With PBEsol, we obtain for the band of the O-H stretch of hydrogen-bonded OH bonded to Si (the higher in wavenumber of 2 such; one mode per cell) at the reacting site after the step O-SiH3* + H2O → O-SiH2(OH)* + H2 (earlier: SiH3(NiPr2) binds at O-H and loses NiPr2 as HNiPr2) on (101) surface of α-cristobalite SiO2 with 4.9 Q³ silanols/nm² (1.6 nm² cell) (remark: the product may have lower forms) a mean length of the stretching bonds of 0.991 Å.